First-principles data

Calculations on a Si dangling bond (backed by two Si and one Ge) with B in place of the Si near the interface of SiO2 on Si0.5Ge0.5(001) strained to Si (0.8 Å from interface 2 on the Si0.5Ge0.5 side) with TASK (remark: one site in one model; the same calculation in HSE06 missed its lab check) yield a thermodynamic charge-state transition energy (0/-1) from the valence band top of Si0.5Ge0.5 of 0.29 eV.